Computed values

With MACE-MPA-0 (machine-learned potential), we obtain for BiIrF6 [R-3] (remark: without LO-TO splitting) a highest zone-center phonon of 544 cm-1.